Computed values

formula, system, method, remark, Zn–Te distance to the leaving group [Å], imaginary frequency magnitude [cm^-1], interatomic distance r(Zn-Br) for the developing bond [Å], "∠(forming bond, bond to LG) [deg]"
fourth transition state in the aqueous oxidation of the Zn-Te bond of Zn(OH)(H2O)2-TeH (a cluster model of ZnTe) by Br2, "3 further explicit waters, etchant at 1 mol/L, multistep oxidation; at this point: Zn-Br forms and Zn-Te breaks", B3LYP-D4/C-PCM, the vibrations don't confirm a saddle, 2.910, 26, 2.786, 62